First-principles data

crystal & symmetry & system & theory & mean nearest-neighbour distance [Å] & geometric slab thickness excluding atomic radii [Å] & shortest interatomic distance [Å] \\
\hline
(010)-oriented Pt3 S1 Se4 Te1 surface & Cm & 7.6 Å film & GGA-PBEsol & 2.420 & 6.135 & 2.232 \\